compound, case, functional, remark, intensity-weighted mean harmonic frequency [cm-1]
H/Si(100)-(2×1) at 1 ML coverage (one H on each dimerized Si), "band of the bend of CH bonded to two C and Hf (mixed with the rock of CH3 bonded to N; the 3rd highest in wavenumber of 6 such; 2 modes per cell) at the reacting site after the step Si-H* + HfCp(NMe2)3 → Si-Hf(C5H5)(NMe2)2* + HNMe2, 1.2 nm² cell", rev-vdW-DF2, the product may have lower forms, 1045